Calculated properties

tetragonal LaPdMnGe$_{2}$ (I-4m2, no. 119), spins 120° spiral
functional: PBEsol
remark: doubtful
energy relative to the ferromagnetically initialized state: 18.30 meV per Mn atom

4H-zinc(II) sulfide, -3% uniaxial strain along [1-100]
functional: HSE06
computed E$_{g}$ (direct): 3.271 eV
experiment: unstrained ZnS (4H, P63mc): band gap 3.85 eV

RbKZnS (F-43m)
functional: MS-B86bl
remark: doubtful
effective mass of electrons: 0.56 m0

orthorhombic LaSc$_{3}$Se$_{6}$ (Imm2, no. 44)
functional: SCAN
remark: doubtful: it includes the strain energy of another functional's geometry
E$_{f}$: -1.88 eV atom⁻¹

triclinic PbMoSe$_{4}$ (P-1, no. 2)
functional: r2SCAN
E$_{f}$: -0.41 eV atom⁻¹

Ca3Bi3As2PS3 (Cm)
functional: PBEsol
V/N: 24.7 Å3/atom

orthorhombic TiSe$_{5}$ (Cmcm, no. 63), +1.2% biaxial strain in the (010) plane
functional: rev-vdW-DF2
strain energy per atom: 2.632 meV atom⁻¹
⟨σ$_{∥}$⟩ (tension positive): 1.502 GPa

trigonal Co$_{3}$Ni$_{5}$Al$_{4}$ (P3m1, no. 156)
functional: PBEsol
remark: doubtful
magnetization M: 0.26 μB/atom

Na2ZrTeO6 (R-3)
functional: r2SCAN
computed E$_{g}$ (direct): 3.739 eV

tetragonal ordered Fe$_{2}$CoSi$_{0.5}$Ge$_{0.5}$ (P-4m2, no. 115), +2.25% shear strain between [001] and [100]
functional: PET-OMat-S (machine-learned potential)
strain energy per atom: 2.350 meV atom⁻¹
shear stress component: 2.944 GPa

tetragonal Li$_{2}$CdSiTe$_{4}$ (I-42m, no. 121)
functional: PBEsol+D3(BJ)
remark: without LO-TO splitting
maximum zone-center phonon frequency (no LO-TO splitting): 396 1/cm

tetragonal Hg$_{2}$SiTe$_{4}$ (I-42m, no. 121)
functional: AM05
compression modulus: 26 GPa